First-principles data

## Pt10NiPd (space group Cm, monoclinic)
PBEsol results
magnetic moment: 0.20 μ_B/atom

## ordered Hf0.25Zr0.5Ti0.25N (space group C2, monoclinic)
PBEsol results
mean density of states in a window of roughly ±0.4 eV centred on EF: 0.352 states/eV per atom
energy relative to the ordered Pmmm structure: -6.256 meV per atom

## ordered PtS1.25Te0.75 (space group Pm, monoclinic), shear strain of +3% between the [100] and [010] directions
HSE06+D3(BJ) results
computed energy band gap: 0.00 eV

## LaCuSb (space group P6_3/mmc, hexagonal)
PBEsol results
average volume per atom: 23.8 Å3/atom

## TiCo2IrSi5 (space group P3m1)
RPA@r2SCAN results
formation energy from the elements: -0.41 eV per atom

## ordered VPtSe2.5Te1.5 (space group P3m1, trigonal)
r2SCAN+D3(BJ) results
magnetic moment: 0.23 μ_B/atom

## BaTa2O6 (space group C2/m, monoclinic)
vdW-DF-C09 results
average electron effective mass: 1.04 m_0

## Sn7S2Se2Te3 (space group C2/m)
PBEsol results
formation energy from the elements: -0.37 eV per atom

## TaW6Al (space group R-3m, rhombohedral)
HSE06 results
computed energy band gap: 0.00 eV

## Cs2MnF4 (space group I4/mmm, tetragonal)
vdW-DF results
formation energy from the elements: -3.02 eV per atom

## Mg2AgCl5 (space group Cmcm)
PBEsol results
average electron effective mass: 0.42 m_0

## TbRu4Au (space group F-43m), on the lattice of TbMn4Au
PBEsol+SOC results
mean density of states in a window of roughly ±0.2 eV centred on EF: 1.840 states/eV per atom
maximum spin magnetic moment on a single atom: 5.876 Bohr magnetons
largest absolute orbital contribution to an atom's magnetic moment: 1.077 Bohr magnetons